DFT results

r2SCAN+SOC gives a sulfur-for-phosphorus substitution (site 2 of 2) in rhombohedral ZrP (R3m, rhombohedral) (1 of 14 replaced) a substitutional energy of -0.32 eV. PET-OMat-S (machine-learned potential) predicts that a lutetium-for-scandium substitution in orthorhombic Sc2Pt5Ge (Pbam, orthorhombic) (1 of 8 replaced) has a substitutional energy of -0.09 eV. SevenNet-l3i5 (machine-learned potential) gives a germanium-for-aluminum substitution in rhombohedral ordered In0.5Al0.5As0.5Sb0.5 (R3m, rhombohedral) (1 of 7 replaced) a substitutional energy of 1.04 eV. AM05 gives an antimony-for-phosphorus substitution (3-fold site) in monoclinic BaP3 (C2/m, monoclinic) (1 of 24 replaced) (remark: doubtful: it includes the strain energy of another functional's geometry) a substitutional energy of 0.80 eV. r²SCAN gives Hf substituting for Cu in chalcopyrite CuBSe2 (I-42d) (1 in 8) a substitutional energy of 2.74 eV. PET-MAD-S 1.6 (machine-learned potential) gives an indium-for-antimony substitution (site 1 of 2) in triclinic Y6Bi2Sb3Te (P-1, triclinic) (1 of 9 replaced) a substitutional energy of 2.30 eV. LDA predicts that a cadmium-for-zinc substitution (site 2 of 2) in rhombohedral BeHgZn2S4 (R3m, rhombohedral) (1 of 8 replaced) (remark: doubtful: it includes the strain energy of another functional's geometry) has a substitutional energy of 0.63 eV. LDA predicts that Au substituting for Mg in CsRbMg2Bi2 (P4mm) (1 in 8) (remark: doubtful: it includes the strain energy of another functional's geometry) has a substitutional energy of 1.21 eV. HSE predicts that a silicon-for-nitrogen substitution in monoclinic InAl2NAs2 (Cm, monoclinic) (1 of 6 replaced) has a substitutional energy of 2.06 eV. r²SCAN gives a zinc-for-niobium substitution in monoclinic KNbO3 (Pm, monoclinic) (1 of 8 replaced) (remark: doubtful: it includes the strain energy of another functional's geometry) a substitutional energy of 11.06 eV. AM05 predicts that a tin-for-indium substitution in trigonal ordered LaPd2In0.5Al0.5 (P-3m1, trigonal) (1 of 4 replaced) (remark: doubtful: it includes the strain energy of another functional's geometry) has a substitutional energy of -0.25 eV. r²SCAN predicts that a hafnium-for-scandium substitution (14-fold site) in cubic Sc2Pd (Fd-3m, cubic) (1 of 16 replaced) has a substitutional energy of 0.41 eV.